{"formula": "substrate-free HfO₂ film with a thickness of 5 cation layers, cut parallel to the (111) plane of the polar Pca21 crystal", "case": "bulk polarization along c, 1×2 supercell, F⁻ bound to the positive termination and F in place of O on the negative one, 1 of each per 90 Å² cell", "xc": "r²SCAN+rVV10", "remark": "not checked against measurements", "eff. coordination no., cation layer 1 from the positive-polarization side": 5.7, "eff. coordination no., cation layer 2 from the positive-polarization side": 6.8, "eff. coordination no., cation layer 3 from the positive-polarization side": 6.8, "eff. coordination no., cation layer 4 from the positive-polarization side": 6.8, "eff. coordination no., cation layer 5 from the positive-polarization side": 5.8}
{"formula": "a free-standing (100) film of 5 cation layers cut from tetragonal (P42/nmc) Hf0.5Zr0.5O2", "case": "indexed on a 3.6 × 3.6 × 5.2 Å cell, Hf and Zr in alternate planes, bare", "xc": "r²SCAN+rVV10", "remark": "not checked against measurements", "effective CN in cation plane 1, numbered from the surface inward and averaged over both faces": 5.7, "effective CN in cation plane 2, numbered from the surface inward and averaged over both faces": 7.1, "effective CN in cation plane 3, numbered from the surface inward and averaged over both faces": 6.2}
{"formula": "unsupported (100) nanosheet comprising 16 cationic layers of t-ZrO₂ (P42/nmc)", "case": "3.6 x 3.6 x 5.2 Å reference cell for hkl, uncovered surfaces", "xc": "r²SCAN+rVV10", "remark": "not checked against measurements", "effective CN in cation plane 1, numbered from the surface inward and averaged over both faces": 5.6, "effective CN in cation plane 2, numbered from the surface inward and averaged over both faces": 6.6, "effective CN in cation plane 3, numbered from the surface inward and averaged over both faces": 6.0, "effective CN in cation plane 4, numbered from the surface inward and averaged over both faces": 6.7, "effective CN in cation plane 5, numbered from the surface inward and averaged over both faces": 6.4, "effective CN in cation plane 6, numbered from the surface inward and averaged over both faces": 6.7}